First-principles data

| compound | case | theory | remark | reverse activation energy relative to the separately adsorbed products [eV] | apparent activation energy relative to the gas-phase reactant [eV] |
|---|---|---|---|---|---|
| H₂* → 2 H* on EtCp-precovered Mo(110) (2.3 EtCp/nm²) | supercell area of 1.75 nm² | r2SCAN+rVV10//rev-vdW-DF2 | the same calculation in rev-vdW-DF2 missed its lab check on clean surfaces' barriers; the saddle has no imaginary mode on a rigid slab; the saddle is mainly another motion than the bond's breaking | 1.46 | -0.29 |